Calculated properties

DFT-PBEsol predicts that HgK2Rb2P2 (space group R-3m) has a conduction-band effective mass of 0.28 m_0.

DFT-PBEsol predicts that Pb5S2SeTe2 (space group I4mm) (at 1.5 GPa) has an atomic volume of 28.8 Å3/atom.

DFT-PBEsol gives PbAs2O6 (space group P-31m) (pressurized to 7.5 GPa) a cell length a of 4.873 Å, a lattice constant c of 5.287 Å, a ρ of 6.919 g cm⁻³, a nearest-neighbor distance averaged over all atoms of 1.910 Å and a mean bond length between the As site and its 6 nearest neighbours of 1.840 Å. Experimentally, PbAs2O6 (P-31m) at ambient pressure has a density of 6.42 g/cm³ (288 K, specific gravity 15/15 C, crystalline salt). Experimentally, PbAs2O6 (PbSb2O6 type, P-31m) at ambient pressure has a = 4.87, c = 5.49 Å.

hybrid DFT (HSE06) predicts that Al2CoIr (space group P4/mmm) (+2% (001) biaxial strain) has a calculated bandgap energy of 0.00 eV.